DFT results

| Crystal | Case | Functional | Remark | ⁵⁵Mn isotropic hyperfine coupling constant [MHz] | Dipolar part T of the ⁵⁵Mn hyperfine interaction (A∥ = a_iso + 2T) [MHz] |
|---|---|---|---|---|---|
| monoclinic ZrO2 | Mn_Zr, charge +1, spin 2, about C1 symmetry, nucleus: Mn with 6 O at 1.83 to 2.05 Å, part of the defect and with the most spin | PBEsol on HSE06 geometries | transition-metal guests' couplings missed their lab check; the orbital term is left out, and may be large | -90.7 | 5.82 |